famatinite Cu₃SbS₄, point defect Ru_Sb, 1/4 substitution by HSE → density of states within about 0.4 eV of the Fermi energy 0.147 states/eV per atom
Ba₂AuZn₃ (space group Fmmm, orthorhombic), point defect Cu_Au, 1/4 substitution by vdW-DF2 → density of states within about 0.4 eV of the Fermi energy 0.745 states/eV per atom
Co₄CuAl₅ (space group P4/mmm, tetragonal), point defect Sn_Al (site 1 of 3), x_Sn = 20% by HSE → density of states within about 0.4 eV of the Fermi energy 0.237 states/eV per atom
PdAu₃Ag₅Sn₃ (space group P3m1, trigonal), point defect V_Pd⁰, cell size N_atoms = 48 by HSE → density of states within about 0.4 eV of the Fermi energy 0.293 states/eV per atom
LaSc₂Zn (space group P4/mmm, tetragonal) by DFT-LDA → density of states within about 0.4 eV of the Fermi energy 1.241 states/eV per atom
Nb₈Pd (space group I4/mmm, tetragonal) by r2SCAN+SOC → density of states within about 0.4 eV of the Fermi energy 0.880 states/eV per atom
ZrTiNb2Ge2 (space group Fmm2) by r²SCAN → density of states within about 0.4 eV of the Fermi energy 0.534 states/eV per atom
Nb₃WMo₂ (space group Cmmm, orthorhombic) by GGA-PBEsol → density of states within about 0.4 eV of the Fermi energy 0.682 states/eV per atom
YLuNi₂In₄ (space group Amm2, orthorhombic) by DFT-LDA → density of states within about 0.4 eV of the Fermi energy 0.466 states/eV per atom
A15 V₃Sn, point defect Cr_Sn, 1/8 substitution by AM05 → density of states within about 0.4 eV of the Fermi energy 1.269 states/eV per atom
Pt₂SSeTe₂ (space group P3̄m1, trigonal) by rSCAN → density of states within about 0.4 eV of the Fermi energy 0.384 states/eV per atom
Y₂Ag₂Mg₂Ga (space group Cm, monoclinic) by r2SCAN+D3(BJ)-ATM+SOC → density of states within about 0.4 eV of the Fermi energy 0.578 states/eV per atom, Y₂Ag₂Ga₃–Y₂Ag₂Mg₃ mixing energy (C2/m endmembers as reference) 7.196 meV per atom